According to DFT-r2SCAN, a Ca_Mg center in sellaite (MgF2) has a distance from the Ca atom to its nearest neighbour, F (charge 0) of 2.18 Å and a displacement of the Ca atom from the lattice site (charge 0) of 0.00 Å.
At the LAK on r2SCAN geometries level, a Zn atom (bonded to 4 O; 3.17 Å from the defect) at interstitial H (charge -1; as H on metal; nearest metals Zn at 1.8 Å, In at 1.8 Å, Zn at 3.2 Å, Ga at 3.4 Å and Ga at 3.7 Å) in amorphous multicomponent oxide with In, Ga and Zn cations in a mole ratio of 4:1:1 (remark: such values missed their lab check; a learned potential made the glass; usually not the lowest form at this charge; includes a lasting rearrangement of the glass) shows a quadrupole coupling C_Q of ⁶⁷Zn of -28.4 MHz.
According to HSE06 on r2SCAN geometries, a Ga atom (bonded to 5 O; 3.68 Å from the defect) at an O vacancy holding two H (charge 0; as two H on metals; the missing O was bonded to 3 In and 1 Zn; nearest metals In at 2.0 Å, In at 2.1 Å, Zn at 2.5 Å, In at 2.6 Å and Zn at 3.2 Å) in amorphous multicomponent oxide with In, Ga and Zn cations in a mole ratio of 2:1:3 (remark: such values missed their lab check; a learned potential made the glass; the sign means little, as η is near 1) has a quadrupole coupling C_Q of ⁷¹Ga of 9.1 MHz.
According to ωB97M-V/C-PCM//B3LYP-D4, the aqueous cleavage of the Si-Si bond of SiF3-Si(SiH3)(GeH3)2 (a cluster model of SiGe) by water (3 further explicit waters, in pure water, associative path) (remark: this method missed its lab check; the change with temperature is unreliable) has a log10 of the Eyring rate per bond in s⁻¹ (80 °C, in pure water) of -1.2 and a log10 of the Eyring rate per bond in s⁻¹ (160 °C, in pure water) of -0.2.
According to PBEsol ΔSCF on r2SCAN+rVV10 geometries, a surface Cu atom (bonded to 8 Cu, and to Ti of the adsorbate; level with the adsorbate-free surface's top heavy atom; one of 3 alike) beside the adsorbed product of the step Ti(NMe2)4 → Ti(NMe2)3* + NMe2* on Cu(100) (clean surface) (surface coverage 0.99 nm⁻²) (remark: its lab check passed, but had no case like this; the product may have lower forms) has a core-level Cu 2p3/2 binding energy (from the Fermi level, calibrated to one measured line) of 932.65 eV and a core-level Cu 2p3/2 binding-energy shift (relative to the substrate's own line) of -0.16 eV.
According to G0W0@ωB97X-D3(BJ)//ωB97X-D3(BJ), gaseous ZnEt2 (name: diethylzinc (DEZ)) (remark: not checked against measurements) has a binding energy of occupied level 8 (counted from the highest, with levels of like energy grouped) of 14.3 eV, a binding energy of occupied level 9 (counted from the highest, with levels of like energy grouped) of 14.7 eV, a binding energy of occupied level 10 (counted from the highest, with levels of like energy grouped) of 14.9 eV, a binding energy of occupied level 11 (counted from the highest, with levels of like energy grouped) of 16.3 eV, a binding energy of occupied level 12 (counted from the highest, with levels of like energy grouped) of 16.5 eV and a binding energy of occupied level 13 (counted from the highest, with levels of like energy grouped) of 19.7 eV.
At the r2SCAN+rVV10 level, the etch step *Ga + *AsH2 + HBr(g) → *Ga-Br + AsH3(g) (HBr turning AsH2 into AsH3; once the site has reacted with 2 HBr) on pristine GaAs(110) (cell area 1.35 nm²) (remark: its k-points omit Γ, so the gap may be too wide) shows a highest occupied level of the slab (before the step, relative to vacuum) of -5.82 eV, a lowest unoccupied level of the slab (before the step, relative to vacuum) of -4.11 eV and a highest occupied level of the slab (after the step, with any gaseous product gone, relative to vacuum) of -6.06 eV.
At the transition-state theory on HSE06-D3(BJ)//r2SCAN+rVV10 level, the etch step H2O2(g) → H2O (near the surface, with no covalent bond to it) + O (on the site's own Si and its neighbour Si), with the surface's Si-Si (the named bond) parted (the first reaction of H2O2 near the Si-Si chain bond of (*Si)(*SiH)2SiF) on Si(110), with one H on each top Si atom (1.25 nm² cell) (remark: r2SCAN+rVV10 missed its lab check on barriers; another bond may react more easily) shows a log10 of the rate of crossing the barrier in s⁻¹ (from the gas at 1 Torr, per free site, 25 °C) of -11.7, a log10 of the rate of crossing the barrier in s⁻¹ (from the gas at 1 Torr, per free site, 250 °C) of -5.7, a log10 of the rate of crossing the barrier in s⁻¹ (from the gas at 1 Torr, per free site, 600 °C) of -2.3, a log10 of the rate constant of crossing the barrier in s⁻¹ (from the adsorbed state, 25 °C) of -4.8 and a log10 of the rate constant of crossing the barrier in s⁻¹ (from the adsorbed state, 250 °C) of 2.4.
At the rev-vdW-DF2 level, HfCp2(NH)Cl2 adsorbed on Hf/N-terminated HfN(100) shows a shortest bond from adsorbate Hf to surface Hf of 3.66 Å, a shortest bond from adsorbate C to surface Hf of 2.77 Å, a shortest bond from adsorbate Cl to surface Hf of 2.57 Å, a shortest bond from adsorbate N to surface Hf of 2.17 Å, a longest Hf-C bond length within the adsorbate of 2.57 Å and a longest C-C bond length within the adsorbate of 1.44 Å.
At the HSE06 on r2SCAN geometries level, an O atom (bonded to 1 Ga and 2 Zn; 3.51 Å from the defect) at interstitial H (charge -1; as H on metal; nearest metals Ga at 1.6 Å, Zn at 2.5 Å, Zn at 3.0 Å, Zn at 3.1 Å and Zn at 3.2 Å) in amorphous Ga-Zn-O with Ga:Zn = 2:1 (remark: such values missed their lab check; a learned potential made the glass; usually not the lowest form at this charge) shows a quadrupole coupling C_Q of ¹⁷O of 3.80 MHz.
According to HSE06 on r2SCAN geometries, an O atom (bonded to 4 In and 1 Zn; to 3 In and 1 Zn without the defect; 2.90 Å from the defect) at an O vacancy with one H 3.8 Å away (charge -1; as H on metal; the missing O was bonded to 3 In and 1 Zn; the metals nearest to the vacant site are Zn at 1.8 Å, In at 1.8 Å, In at 2.2 Å, Zn at 2.9 Å and In at 3.2 Å) in amorphous In-Zn-O with In:Zn = 2:1 (remark: such values missed their lab check; a learned potential made the glass; it may ionize in a larger cell; metals trap two of the electrons, and in HSE06 such forms are almost never as stable as charge +1) has a quadrupole coupling C_Q of ¹⁷O of -1.99 MHz.
At the HSE06 + a hydrogenic model with r2SCAN's band mass level, interstitial Li in wurtzite CdS in P63mc (remark: a lower state may be missing; this method missed its lab check) shows a transition level above valence band (+1/0) of 2.20 eV and a transition level below conduction band (+1/0) of 0.03 eV. In experiments on CdS (P63mc), the defect level below the conduction band is 28 meV (for Li, donor, interstitial Li) and the defect level below the conduction band is 28.6 meV (for Li, interstitial donor).